[PET-OMAD-S (machine-learned potential)] ZrAuAl (F-43m): vL (polycrystal) = 4.938 km/s, polycrystalline transverse sound velocity = 2.615 km/s, Debye temperature derived from elastic moduli = 318.6 K
[PBEsol+D3] γ-InSe, +4.5% shear, axes [11̄00] and [0001]: lowest zone-center optical phonon frequency (negative if imaginary) = 38.83 cm⁻¹